## Cu2ZnGeS4 (copper zinc germanium sulfide) (Ama2), -2% isotropic strain within the (001) plane
DFT-PBEsol results
computed band gap: 0.3 eV
expt.: unstrained Cu2ZnGeS4 (wurtz-stannite, Pmn21): band gap 2.14 eV (indirect, E parallel to b, extrapolated to 0 K, polarised optical absorption)

## Y2TaAs3O (Immm)
DFT-HSE06 results
ΔH_f: -1.4 eV/atom

## RbSeO2F (P21/m)
DFT-HSE06 results
remark: doubtful
CBM effective mass: 1.15 m0

## Ta6MoW4Fe (Imm2)
SevenNet-l3i5 (machine-learned potential) results
bulk modulus K: 244 GPa